Calculated properties

O8STe3Y8 [#123] | MACE-MPA-0 (machine-learned potential) | V/N: 18.7 A^3/atom
CuLuSn [#186] | PET-OMAD-S (machine-learned potential) | V/N: 20.0 A^3/atom
AsGa6P5 [#115], +0.5% uniaxial strain along [100] | GFN1-xTB (tight binding) | V/N: 22.8 A^3/atom
TlVC2 [R3m] | PBEsol | V/N: 14.2 A^3/atom